Within r²SCAN+rVV10, HgI2-type ZnCl2 is found to have a Zn 3d orbital occupancy per atom of 10, a centroid of the occupied Zn 3d PDOS (E_VBM = 0) of -5.05 eV, a Cl 3p orbital occupancy per atom of 5.6 and a centroid of the occupied Cl 3p PDOS (E_VBM = 0) of -1.70 eV.
Within DFT (r2SCAN), Mn3FeRh4 (space group Pmmm) is found to have a Mn 3d orbital occupancy per atom of 5.5, a manganese 3d band centre (filled states only, Fermi level at zero) of -2.74 eV, a Fe 3d orbital occupancy per atom of 6.4, an iron 3d band centre (filled states only, Fermi level at zero) of -3.93 eV, a Rh 4d orbital occupancy per atom of 8.5 and a rhodium 4d band centre (filled states only, Fermi level at zero) of -2.69 eV.